Q: What does r2SCAN+rVV10 give for an N atom (bonded to H and 2 C, and to Hf of the surface) of intact adsorbed HNMe2 on bare monoclinic-phase HfO2 (-111) substrate (areal coverage of 0.76 per square nanometer)?
A: The r(N-H) is 1.02 Å, the r(N-C) is 1.47 Å, the distance from adsorbate N to the bonded surface Hf atom is 2.37 Å and the z − z(top heavy atom of the adsorbate-free surface) is 1.2 Å.